Calculated properties

PBEsol gives triclinic Ga7N3Sb3As (space group P1) a density of electronic states g(E) within roughly 0.4 eV on either side of the Fermi level of 0.133 states/eV per atom and a formation energy referenced to the R3 phases of Ga7N3As4 and Ga7N3Sb4 of 11.75 meV/atom.
optB86b-vdW predicts that orthorhombic Ti6Nb3NiPd2 (space group Cmmm) has a density of electronic states g(E) within roughly 0.4 eV on either side of the Fermi level of 1.067 states/eV per atom.
r²SCAN gives bcc Li a density of electronic states g(E) within roughly 0.4 eV on either side of the Fermi level of 0.445 states/eV per atom.
r²SCAN predicts that orthorhombic V2Ru2Co3Pt (space group Fmmm) has a density of electronic states g(E) within roughly 0.4 eV on either side of the Fermi level of 0.837 states/eV per atom, a Γ-point frequency of the computational cell's topmost phonon branch of 294.4 cm-1 and a formation energy referenced to the P4/mmm phases of VRuPt2 and VRuCo2 of 12.16 meV/atom.
TM gives tetragonal NiAl5 (space group I4/mcm) a density of electronic states g(E) within roughly 0.4 eV on either side of the Fermi level of 0.290 states/eV per atom.
LDA gives monoclinic NbWMoS6 (space group Cm) a density of electronic states g(E) within roughly 0.4 eV on either side of the Fermi level of 0.330 states/eV per atom.
r2SCAN+rVV10 predicts that trigonal ordered TiMoSe2.5Te1.5 (space group P3m1) ((0001) biaxial strain, ε_∥ = +3%, ε_⊥ = 0) has a density of electronic states g(E) within roughly 0.4 eV on either side of the Fermi level of 0.323 states/eV per atom, an elastic strain energy of 21.05 meV/atom and an average in-plane normal stress (+ tensile, − compressive) of 4.636 GPa.
BEEF-vdW gives tetragonal Mn3CoSn8 (space group P422) a density of electronic states g(E) within roughly 0.4 eV on either side of the Fermi level of 0.699 states/eV per atom, a spin polarization P close to the Fermi level of -13.96 % and a highest spin moment of any atom of 3.344 μ_B.
rev-vdW-DF2 gives tetragonal TiIrRh2 (space group P4/mmm) a density of electronic states g(E) within roughly 0.4 eV on either side of the Fermi level of 0.835 states/eV per atom.
MS2 gives Nb2WAlC2 (space group P63mc) a density of electronic states g(E) within roughly 0.4 eV on either side of the Fermi level of 0.396 states/eV per atom.
vdW-DF3-opt1 predicts that tetragonal Mg2PtAuSb2 (space group P-4m2) has a density of electronic states g(E) within roughly 0.4 eV on either side of the Fermi level of 0.231 states/eV per atom.
BEEF-vdW gives Ca5Ag (space group P4/mmm) a density of electronic states g(E) within roughly 0.4 eV on either side of the Fermi level of 1.060 states/eV per atom.
PBEsol predicts that Sn2ZnO3 (space group C2/m) has a density of electronic states g(E) within roughly 0.4 eV on either side of the Fermi level of 0.227 states/eV per atom, a G_Hill of 15.69 GPa, a Hill-averaged Young's modulus of 42.48 GPa, a Poisson's ratio ν_H in the Hill approximation of 0.353, a polycrystalline P-wave velocity of 3.413 km s⁻¹ and a shear sound speed (polycrystalline) of 1.625 km s⁻¹.
PBEsol predicts that Cu10InSn (space group C2/m) (-2.4% biaxial strain in the (010) plane, other dimensions held) (remark: doubtful) has a density of electronic states g(E) within roughly 0.4 eV on either side of the Fermi level of 0.274 states/eV per atom.
PBEsol gives orthorhombic HfMoGe (space group Pnma) (ε_[010] = +0.5%, uniaxial) a density of electronic states g(E) within roughly 0.4 eV on either side of the Fermi level of 0.460 states/eV per atom, an elastic strain energy of 0.181 meV/atom and a longitudinal stress in uniaxial tension (+) or compression (−) of 0.716 GPa.
r²SCAN gives monoclinic La3AsP (space group C2/m) a density of electronic states g(E) within roughly 0.4 eV on either side of the Fermi level of 0.767 states/eV per atom, a Γ-point frequency of the computational cell's topmost phonon branch of 254.1 cm-1 and a formation energy referenced to the P-3m1 phases of La3P2 and La3As2 of 2.851 meV/atom.